Within r2SCAN+rVV10, the band of the C-H stretch of CH bonded to two C and Ru (the lower in wavenumber of 2 such; 2 modes per cell) at the reacting site after the step aniline → NHPh* + H* (aniline dissociates at a bond to H) on clean Ru(0001) (1.0 nm² cell) (remark: such values missed their lab check in r2SCAN+rVV10; the product may have lower forms) is found to have a harmonic wavenumber (intensity-weighted mean) of 3065 cm-1, an anharmonic wavenumber (Morse estimate) of 2930 cm-1 and a harmonic wavenumber with D in place of H of 2260 cm-1.
Within HSE06 on r2SCAN geometries, the 3C polytype of SiC (F-43m) in which tin substitutes for 1.56% of the carbon atoms (7.6×10²⁰ dopants per cm³) (periodic array of neutral dopants, at the undoped r2SCAN lattice, no spin-orbit coupling) (remark: not checked against measurements) is found to have a shift on doping of the lowest level into which the valence band edge splits of -0.138 eV, a spectral weight of the lowest level into which the valence band edge splits of 83 %, a shift on doping of the second-lowest level into which the valence band edge splits of 1.083 eV and a spectral weight of the second-lowest level into which the valence band edge splits of 13 %.
Interstitial H in 2H-WS2 (space group P63/mmc) (2H polytype, at the measured lattice, charge 0, Cs symmetry, local vibrational mode: the 3rd highest of 4, a bend or wag of H across its bond to S) was studied in RPBE, where its harmonic wavenumber equals 519 cm-1.
Within LDA on PBEsol geometries, O atoms randomly occupying interstitial sites in Ir (space group Fm-3m) (5.8 per 100 lattice sites) is found to have a density of states at the Fermi level of 0.93 states/(eV atom).
SiH4 adsorbate on a hydroxylated α-Al2O3(0001) surface with a bridging OH coverage of 15.3 per nm² (coverage 0.73 per nm², intact) was studied in RPA+rSE@PBEsol//r2SCAN+rVV10 (remark: not checked against measurements), where its adsorption energy (negative if bound) equals -0.29 eV.
Within rev-vdW-DF2, N at a subsurface interstitial site of Mo(110) (the most weakly bound atom of an adsorbed layer of 10.7 N atoms/nm² (6 per cell), with the others left on the surface, most stable site up to 2.15 Å deep) is found to have a largest displacement of a host atom (in the cell, from all its N atoms together) of 0.79 Å and a strain energy of the host lattice (in the cell, from all its N atoms together) of 2.48 eV.
A Ge dopant on a Mg site in MgO (magnesium oxide) (in its lowest form at each charge) was studied in DD-r2SCAN (remark: not checked against measurements), where its transition level above valence band (+2/0) equals 5.55 eV, its pressure coefficient of the transition level's height above the valence band (+2/0) equals 28 meV/GPa and its pressure coefficient of the transition level's depth below the conduction band (+2/0) equals 37 meV/GPa.
O2 adsorbed on bare NiAl(110) (coverage 1.08 per nm², reacted: split into 2 × O (on Al and Ni), 1 O-O bond opened) was studied in r2SCAN+rVV10 (remark: this method missed its lab check), where its reactive adsorption energy from the gas (negative if exothermic) equals -6.64 eV.
rutile TiO2 with 2 Ti replaced by Al and 1 oxygen vacancy in a supercell of 8 formula units (lowest arrangement found, stress-free, space group Cm, the ideal rutile cell's axes a ≤ b) was studied in DFT (PBEsol) (remark: the same calculation in PBEsol on the r2SCAN+rVV10 structure missed its lab check; a lower form of the rutile cell exists), where its optical permittivity along a equals 5.51, its optical permittivity along b equals 5.51 and its optical permittivity along c equals 6.46.
Within ωB97M-V//ωB97X-D3(BJ), the gas-phase dissociative electron attachment e⁻ + HfCl3(OiPr) → HfCl2(OiPr) + Cl⁻ (remark: not checked against measurements) is found to have a thermochemical threshold energy at 0 K of 1.73 eV.
Within ωB97M-V//ωB97X-D3(BJ), the gas-phase dissociative electron attachment e⁻ + MoOCl(NEt2) → MoCl(NEt2) + O⁻ (remark: not checked against measurements; a ground state's spin is unsure) is found to have a thermochemical threshold energy at 0 K of 4.97 eV.
One impact of a neutral 25 eV Ar atom on HfO2(-111) (monoclinic, clean surface) (incident along the normal, aimed at a point 0.1 Å from the highest atom, which is O, on a line that passes 0.10 Å from O at the top and 1.82 Å from Hf 0.9 Å below the top, slab at 0 K, at the moment of the greatest force on the projectile) was studied in PBEsol on r2SCAN geometries (remark: not checked against measurements; one trajectory, not a mean), where its potential energy (relative to the slab at rest and the projectile far away) equals 9.41 eV.
Within ωB97M-V//ωB97X-D3(BJ), the gas-phase dissociative electron attachment e⁻ + BMe2 → BMe + CH3⁻ (remark: not checked against measurements) is found to have a thermochemical threshold energy at 0 K of 3.07 eV.
Within scalar-relativistic CCSD(T), an isolated pair of neutral Be and Ge atoms (lowest electronic state found, spin-unrestricted) (remark: unlike r2SCAN's) is found to have a net number of unpaired spins (1.1 Å apart) of 0.00 and a net number of unpaired spins (1.2 Å apart) of 0.00.
Al-substituted polar orthorhombic Hf0.5Zr0.5O2 with Al on 6.25% of cation sites and 1.56% of the O sites vacant to compensate it (clamped to the polar phase's (001) plane at -3% biaxial strain, in its own lowest orientation, one quasi-random Hf15Zr15Al2O63 cell) was studied in HSE06 on r2SCAN+rVV10 geometries (remark: not checked against measurements), where its energy relative to the polar Pca21 film equals -60.8 meV per formula unit.
the gas-phase dissociative electron attachment e⁻ + InCp → In + Cp⁻ was studied in ωB97M-V//ωB97X-D3(BJ) (remark: not checked against measurements), where its thermochemical threshold energy at 0 K equals 1.38 eV.
Within harmonic transition-state theory on r2SCAN+rVV10//rev-vdW-DF2, the surface reaction Ta(NH)Br4(a) → TaNBr4(a) + H(a) on the N termination of ε-TaN(10-11) (remark: the same calculation in rev-vdW-DF2 missed its lab check on barriers) is found to have a log10 of the forward rate constant in s⁻¹ (200 °C) of 3.1, a log10 of the forward rate constant in s⁻¹ (300 °C) of 4.9, a log10 of the forward rate constant in s⁻¹ (400 °C) of 6.1 and a log10 of the backward rate constant in s⁻¹ (300 °C, per site at unit coverages) of -3.9.
SiH2(NMe2)2 adsorbed on bare Cu(111) (coverage 1.14 per nm², intact) was studied in r2SCAN+rVV10, where its net Bader charge on the adsorbate equals -0.04 e and its work function change on adsorption equals -1.42 eV.
Within rev-vdW-DF2//r2SCAN+rVV10, the removal of one surface atom as NO(g) on initially bare TiN(100) with 5.6 N per nm² removed and 2 O put in place of each (0.71 nm² cell) (remark: not checked against measurements; a rebuilt layer, which a real surface needn't reach; an upper bound) is found to have a removal energy (at the easiest site found, with any ligands taken from the surface) of 7.90 eV.
Within rev-vdW-DF2//r2SCAN+rVV10, the reaction OH(surface) + HCl(g) → Cl(surface) + H2O(g) on rearranged configuration of the OH-covered amorphous SiO2 surface after exchange of 1.4 OH groups per nm² for Cl (1.45 nm² cell) (remark: not checked against measurements; one patch of a glass that a learned potential made) is found to have a mean reaction energy (from zero up to this coverage) of 0.17 eV and a mean reaction energy (from 0.7 per nm² up to this coverage) of 0.17 eV.
gaseous Mo(O)Et⁻ (triplet, anion of: ethyloxomolybdenum) was studied in ωB97X-D3(BJ) (remark: a ground state's spin is unsure), where its Hirshfeld charge on the Mo atom equals -0.11 e, its Hirshfeld charge on the O atom equals -0.49 e, its Hirshfeld charge on the ethyl ligand equals -0.40 e, its Hirshfeld spin population on the Mo atom equals 1.98, its Hirshfeld spin population on the O atom equals -0.02 and its Hirshfeld spin population on the ethyl ligand equals 0.04.
A Zn atom (bonded to 3 O; to 4 O without the defect; 1.81 Å from the defect) at an O vacancy (charge 0; the missing O was bonded to 1 Ga and 2 Zn; nearest metals Ga at 1.6 Å, Zn at 1.7 Å, Zn at 1.8 Å, In at 3.0 Å and Ga at 3.4 Å) in amorphous multicomponent oxide with In, Ga and Zn cations in a mole ratio of 5:1:3 was studied in HSE06 on r2SCAN geometries (remark: such values missed their lab check; a learned potential made the glass), where its quadrupole coupling C_Q of ⁶⁷Zn equals -24.8 MHz.
Within r2SCAN (VASP), Zr substituting for Ga at the (110) antiphase boundary in GaP (gallium phosphide) (space group F-43m) (after sliding sideways from the ideal structure, charge +1) is found to have a Bader charge of Zr (on the site nearest the fault plane) of 1.6 e, a shortest Zr-P distance (on the site nearest the fault plane) of 2.500 Å, a displacement of Zr off its site (on the site nearest the fault plane) of 0.89 Å, a Bader charge of Zr (far from the fault) of 1.8 e, a shortest Zr-P distance (far from the fault) of 2.505 Å and a displacement of Zr off its site (far from the fault) of 0.01 Å.
Within ωB97M-V//ωB97X-D3(BJ), gaseous Hf(NH2)(NMe2)2 (name: amidobis(dimethylamido)hafnium) is found to have a change in the cation's energy on relaxing from the neutral's geometry of -0.20 eV.